Computed values

r2SCAN+rVV10 predicts that CHF3 adsorbed on β-Si3N4(0001) with 6.0 NH2 and 6.0 NH per nm² (coverage 0.67 per nm², intact) has a surface preparation energy (distortion to the adsorption geometry) of 0.01 eV, an E_def(adsorbate) of 0.01 eV, an interaction term of the adsorption energy, with adsorbate and surface in their deformed geometries of -0.50 eV, a nonlocal vdW term of the adsorption energy of -0.18 eV, a ΔZPE_ads of 0.02 eV and a highest-frequency harmonic mode of the adsorbate of 3163 cm⁻¹.
r2SCAN+rVV10 gives HfCl4(ads) on clean Ir(111) (0.98 intact molecules per nm²) a surface preparation energy (distortion to the adsorption geometry) of 0.28 eV, an E_def(adsorbate) of 2.68 eV, an interaction term of the adsorption energy, with adsorbate and surface in their deformed geometries of -5.24 eV, a nonlocal vdW term of the adsorption energy of -0.85 eV, a ΔZPE_ads of 0.02 eV and a highest-frequency harmonic mode of the adsorbate of 364 cm⁻¹.